Within r2SCAN+rVV10, non-crystalline Al0.54Hf0.46O0.794N0.624 (remark: a learned potential made the glass; this method failed its lab check; its conductivities tend to be low) is found to have a Allen-Feldman thermal conductivity (100 K) of 0.347 W/(m K), a Allen-Feldman thermal conductivity (150 K) of 0.513 W/(m K), a Allen-Feldman thermal conductivity (200 K) of 0.651 W/(m K), a Allen-Feldman thermal conductivity (250 K) of 0.758 W/(m K), a Allen-Feldman thermal conductivity (400 K) of 0.943 W/(m K) and a Allen-Feldman thermal conductivity (500 K) of 1.00 W/(m K). non-crystalline Si0.77Y0.18B0.05O0.884N0.667 was studied in r2SCAN+rVV10 (remark: a learned potential made the glass; this method failed its lab check; its conductivities tend to be low), where its Allen-Feldman thermal conductivity (600 K) equals 1.11 W/(m K). non-crystalline (SiO2)0.659(La2O3)0.176(TiO2)0.165 was studied in r2SCAN+rVV10 (remark: a learned potential made the glass; this method failed its lab check; its conductivities tend to be low), where its Allen-Feldman thermal conductivity (600 K) equals 0.820 W/(m K). Within r2SCAN+rVV10, non-crystalline (Al2O3)0.69(La2O3)0.31 (remark: a learned potential made the glass; this method failed its lab check; its conductivities tend to be low) is found to have a Allen-Feldman thermal conductivity (100 K) of 0.410 W/(m K), a Allen-Feldman thermal conductivity (150 K) of 0.595 W/(m K), a Allen-Feldman thermal conductivity (200 K) of 0.732 W/(m K), a Allen-Feldman thermal conductivity (250 K) of 0.832 W/(m K), a Allen-Feldman thermal conductivity (400 K) of 0.997 W/(m K) and a Allen-Feldman thermal conductivity (500 K) of 1.05 W/(m K). Within r2SCAN+rVV10, amorphous Si72Y18Al10 oxide (remark: a learned potential made the glass; this method failed its lab check; its conductivities tend to be low) is found to have a Allen-Feldman thermal conductivity (100 K) of 0.408 W/(m K), a Allen-Feldman thermal conductivity (150 K) of 0.558 W/(m K), a Allen-Feldman thermal conductivity (200 K) of 0.663 W/(m K), a Allen-Feldman thermal conductivity (250 K) of 0.739 W/(m K), a Allen-Feldman thermal conductivity (400 K) of 0.878 W/(m K) and a Allen-Feldman thermal conductivity (500 K) of 0.929 W/(m K). amorphous Mg50Al40Si10 oxide was studied in r2SCAN+rVV10 (remark: a learned potential made the glass; this method failed its lab check; its conductivities tend to be low), where its Allen-Feldman thermal conductivity (600 K) equals 1.69 W/(m K). non-crystalline Ag15Ge9Te56S20 was studied in r2SCAN+rVV10 (remark: a learned potential made the glass; this method failed its lab check; its conductivities tend to be low), where its Allen-Feldman thermal conductivity (100 K) equals 0.141 W/(m K), its Allen-Feldman thermal conductivity (150 K) equals 0.147 W/(m K), its Allen-Feldman thermal conductivity (200 K) equals 0.150 W/(m K), its Allen-Feldman thermal conductivity (250 K) equals 0.151 W/(m K), its Allen-Feldman thermal conductivity (400 K) equals 0.152 W/(m K) and its Allen-Feldman thermal conductivity (500 K) equals 0.153 W/(m K). Within r2SCAN+rVV10, amorphous Ge50Se27Te23 (remark: a learned potential made the glass; this method failed its lab check; its conductivities tend to be low) is found to have a Allen-Feldman thermal conductivity (100 K) of 0.176 W/(m K), a Allen-Feldman thermal conductivity (150 K) of 0.187 W/(m K), a Allen-Feldman thermal conductivity (200 K) of 0.191 W/(m K), a Allen-Feldman thermal conductivity (250 K) of 0.193 W/(m K), a Allen-Feldman thermal conductivity (400 K) of 0.196 W/(m K) and a Allen-Feldman thermal conductivity (500 K) of 0.197 W/(m K). Within r2SCAN+rVV10, non-crystalline Sb6Se94 (remark: a learned potential made the glass; this method failed its lab check; its conductivities tend to be low) is found to have a Allen-Feldman thermal conductivity (600 K) of 0.136 W/(m K). Within r2SCAN+rVV10, amorphous Al47Hf39Si14 oxide (remark: a learned potential made the glass; this method failed its lab check; its conductivities tend to be low) is found to have a Allen-Feldman thermal conductivity (600 K) of 1.09 W/(m K). non-crystalline (SnO2)0.726(In2O3)0.117(ZnO)0.156 was studied in r2SCAN+rVV10 (remark: a learned potential made the glass; this method failed its lab check; its conductivities tend to be low), where its Allen-Feldman thermal conductivity (600 K) equals 0.905 W/(m K). Within r2SCAN+rVV10, non-crystalline (SiO2)0.87(Y2O3)0.102(B2O3)0.028 (remark: a learned potential made the glass; this method failed its lab check; its conductivities tend to be low) is found to have a Allen-Feldman thermal conductivity (600 K) of 0.905 W/(m K). Within r2SCAN+rVV10, amorphous Hf68Si32 oxide (remark: a learned potential made the glass; this method failed its lab check; its conductivities tend to be low) is found to have a Allen-Feldman thermal conductivity (600 K) of 0.818 W/(m K). amorphous Al65Hf35 oxide was studied in r2SCAN+rVV10 (remark: a learned potential made the glass; this method failed its lab check; its conductivities tend to be low), where its Allen-Feldman thermal conductivity (600 K) equals 1.22 W/(m K). Within r2SCAN+rVV10, non-crystalline (HfO2)0.53(TiO2)0.47 (remark: a learned potential made the glass; this method failed its lab check; its conductivities tend to be low) is found to have a Allen-Feldman thermal conductivity (100 K) of 0.402 W/(m K), a Allen-Feldman thermal conductivity (150 K) of 0.585 W/(m K), a Allen-Feldman thermal conductivity (200 K) of 0.728 W/(m K), a Allen-Feldman thermal conductivity (250 K) of 0.834 W/(m K), a Allen-Feldman thermal conductivity (400 K) of 1.01 W/(m K) and a Allen-Feldman thermal conductivity (500 K) of 1.06 W/(m K). Within r2SCAN+rVV10, non-crystalline (MgO)0.431(Al2O3)0.198(SiO2)0.371 (remark: a learned potential made the glass; this method failed its lab check; its conductivities tend to be low) is found to have a Allen-Feldman thermal conductivity (100 K) of 0.534 W/(m K), a Allen-Feldman thermal conductivity (150 K) of 0.801 W/(m K), a Allen-Feldman thermal conductivity (200 K) of 0.989 W/(m K), a Allen-Feldman thermal conductivity (250 K) of 1.12 W/(m K), a Allen-Feldman thermal conductivity (400 K) of 1.33 W/(m K) and a Allen-Feldman thermal conductivity (500 K) of 1.40 W/(m K). non-crystalline Ge23Sb47Te30 was studied in r2SCAN+rVV10 (remark: a learned potential made the glass; this method failed its lab check; its conductivities tend to be low), where its Allen-Feldman thermal conductivity (600 K) equals 0.160 W/(m K). Within r2SCAN+rVV10, amorphous Si54Al31P15 oxide (remark: a learned potential made the glass; this method failed its lab check; its conductivities tend to be low) is found to have a Allen-Feldman thermal conductivity (100 K) of 0.457 W/(m K), a Allen-Feldman thermal conductivity (150 K) of 0.630 W/(m K), a Allen-Feldman thermal conductivity (200 K) of 0.751 W/(m K), a Allen-Feldman thermal conductivity (250 K) of 0.839 W/(m K), a Allen-Feldman thermal conductivity (400 K) of 0.996 W/(m K) and a Allen-Feldman thermal conductivity (500 K) of 1.05 W/(m K). amorphous Zr58Ti30Si12 oxide was studied in r2SCAN+rVV10 (remark: a learned potential made the glass; this method failed its lab check; its conductivities tend to be low), where its Allen-Feldman thermal conductivity (100 K) equals 0.468 W/(m K), its Allen-Feldman thermal conductivity (150 K) equals 0.674 W/(m K), its Allen-Feldman thermal conductivity (200 K) equals 0.824 W/(m K), its Allen-Feldman thermal conductivity (250 K) equals 0.930 W/(m K), its Allen-Feldman thermal conductivity (400 K) equals 1.10 W/(m K) and its Allen-Feldman thermal conductivity (500 K) equals 1.16 W/(m K). Within r2SCAN+rVV10, non-crystalline Hf0.95Al0.05O0.79N0.79 (remark: a learned potential made the glass; this method failed its lab check; its conductivities tend to be low) is found to have a Allen-Feldman thermal conductivity (100 K) of 0.403 W/(m K), a Allen-Feldman thermal conductivity (150 K) of 0.546 W/(m K), a Allen-Feldman thermal conductivity (200 K) of 0.658 W/(m K), a Allen-Feldman thermal conductivity (250 K) of 0.742 W/(m K), a Allen-Feldman thermal conductivity (400 K) of 0.882 W/(m K) and a Allen-Feldman thermal conductivity (500 K) of 0.927 W/(m K). amorphous Hf80Si20 oxynitride with 48% N was studied in r2SCAN+rVV10 (remark: a learned potential made the glass; this method failed its lab check; its conductivities tend to be low), where its Allen-Feldman thermal conductivity (100 K) equals 0.360 W/(m K), its Allen-Feldman thermal conductivity (150 K) equals 0.492 W/(m K), its Allen-Feldman thermal conductivity (200 K) equals 0.598 W/(m K), its Allen-Feldman thermal conductivity (250 K) equals 0.679 W/(m K), its Allen-Feldman thermal conductivity (400 K) equals 0.818 W/(m K) and its Allen-Feldman thermal conductivity (500 K) equals 0.863 W/(m K). Within r2SCAN+rVV10, amorphous Nb71La29 oxide (remark: a learned potential made the glass; this method failed its lab check; its conductivities tend to be low) is found to have a Allen-Feldman thermal conductivity (100 K) of 0.398 W/(m K), a Allen-Feldman thermal conductivity (150 K) of 0.532 W/(m K), a Allen-Feldman thermal conductivity (200 K) of 0.626 W/(m K), a Allen-Feldman thermal conductivity (250 K) of 0.695 W/(m K), a Allen-Feldman thermal conductivity (400 K) of 0.809 W/(m K) and a Allen-Feldman thermal conductivity (500 K) of 0.845 W/(m K). amorphous Si90Zr10 oxynitride with 76% N was studied in r2SCAN+rVV10 (remark: a learned potential made the glass; this method failed its lab check; its conductivities tend to be low), where its Allen-Feldman thermal conductivity (100 K) equals 0.428 W/(m K), its Allen-Feldman thermal conductivity (150 K) equals 0.685 W/(m K), its Allen-Feldman thermal conductivity (200 K) equals 0.887 W/(m K), its Allen-Feldman thermal conductivity (250 K) equals 1.04 W/(m K), its Allen-Feldman thermal conductivity (400 K) equals 1.32 W/(m K) and its Allen-Feldman thermal conductivity (500 K) equals 1.41 W/(m K). Within r2SCAN+rVV10, non-crystalline (HfO2)0.83(SiO2)0.17 (remark: a learned potential made the glass; this method failed its lab check; its conductivities tend to be low) is found to have a Allen-Feldman thermal conductivity (600 K) of 0.919 W/(m K). non-crystalline Ge11As19Se70 was studied in r2SCAN+rVV10 (remark: a learned potential made the glass; this method failed its lab check; its conductivities tend to be low), where its Allen-Feldman thermal conductivity (100 K) equals 0.126 W/(m K), its Allen-Feldman thermal conductivity (150 K) equals 0.133 W/(m K), its Allen-Feldman thermal conductivity (200 K) equals 0.137 W/(m K), its Allen-Feldman thermal conductivity (250 K) equals 0.138 W/(m K), its Allen-Feldman thermal conductivity (400 K) equals 0.141 W/(m K) and its Allen-Feldman thermal conductivity (500 K) equals 0.141 W/(m K). Within r2SCAN+rVV10, amorphous Zn58Sn30Ga12 oxide (remark: a learned potential made the glass; this method failed its lab check; its conductivities tend to be low) is found to have a Allen-Feldman thermal conductivity (100 K) of 0.456 W/(m K), a Allen-Feldman thermal conductivity (150 K) of 0.595 W/(m K), a Allen-Feldman thermal conductivity (200 K) of 0.688 W/(m K), a Allen-Feldman thermal conductivity (250 K) of 0.752 W/(m K), a Allen-Feldman thermal conductivity (400 K) of 0.849 W/(m K) and a Allen-Feldman thermal conductivity (500 K) of 0.878 W/(m K). Within r2SCAN+rVV10, non-crystalline Si15Sb30Se55 (remark: a learned potential made the glass; this method failed its lab check; its conductivities tend to be low) is found to have a Allen-Feldman thermal conductivity (100 K) of 0.125 W/(m K), a Allen-Feldman thermal conductivity (150 K) of 0.132 W/(m K), a Allen-Feldman thermal conductivity (200 K) of 0.136 W/(m K), a Allen-Feldman thermal conductivity (250 K) of 0.138 W/(m K), a Allen-Feldman thermal conductivity (400 K) of 0.140 W/(m K) and a Allen-Feldman thermal conductivity (500 K) of 0.140 W/(m K). Within r2SCAN+rVV10, non-crystalline (Al2O3)0.582(Na2O)0.236(SiO2)0.182 (remark: a learned potential made the glass; this method failed its lab check; its conductivities tend to be low) is found to have a Allen-Feldman thermal conductivity (100 K) of 0.501 W/(m K), a Allen-Feldman thermal conductivity (150 K) of 0.732 W/(m K), a Allen-Feldman thermal conductivity (200 K) of 0.894 W/(m K), a Allen-Feldman thermal conductivity (250 K) of 1.01 W/(m K), a Allen-Feldman thermal conductivity (400 K) of 1.20 W/(m K) and a Allen-Feldman thermal conductivity (500 K) of 1.26 W/(m K). Within r2SCAN+rVV10, amorphous Al40Si40Ca20 oxynitride with 28% N (remark: a learned potential made the glass; this method failed its lab check; its conductivities tend to be low) is found to have a Allen-Feldman thermal conductivity (600 K) of 1.25 W/(m K). Within r2SCAN+rVV10, non-crystalline (Ta2O5)0.755(Y2O3)0.132(ZrO2)0.113 (remark: a learned potential made the glass; this method failed its lab check; its conductivities tend to be low) is found to have a Allen-Feldman thermal conductivity (100 K) of 0.352 W/(m K), a Allen-Feldman thermal conductivity (150 K) of 0.472 W/(m K), a Allen-Feldman thermal conductivity (200 K) of 0.560 W/(m K), a Allen-Feldman thermal conductivity (250 K) of 0.625 W/(m K), a Allen-Feldman thermal conductivity (400 K) of 0.736 W/(m K) and a Allen-Feldman thermal conductivity (500 K) of 0.774 W/(m K). non-crystalline Hf0.58Al0.42O1.608N0.121 was studied in r2SCAN+rVV10 (remark: a learned potential made the glass; this method failed its lab check; its conductivities tend to be low), where its Allen-Feldman thermal conductivity (600 K) equals 1.04 W/(m K). non-crystalline (SiO2)0.526(CaO)0.421(P2O5)0.053 was studied in r2SCAN+rVV10 (remark: a learned potential made the glass; this method failed its lab check; its conductivities tend to be low), where its Allen-Feldman thermal conductivity (600 K) equals 0.899 W/(m K).